DFT results

parallel bilayer GaS at the midpoint of the sliding path from AbbA BccB to AbbA CaaC, stacking order: bottom → top, anions: uppercase, applied field: D/ε0 out of plane, positive direction: up, geometry: fixed by LDA (remark: not checked against measurements) -> energy relative to AbbA BccB stacking at -2 V/nm 13.54 meV per unit cell, energy relative to AbbA BccB stacking at -1 V/nm 13.43 meV per unit cell, energy relative to AbbA BccB stacking at -0.4 V/nm 13.35 meV per unit cell, energy relative to AbbA BccB stacking at 0 V/nm 13.30 meV per unit cell, energy relative to AbbA BccB stacking at 0.4 V/nm 13.24 meV per unit cell, energy relative to AbbA BccB stacking at 1 V/nm 13.15 meV per unit cell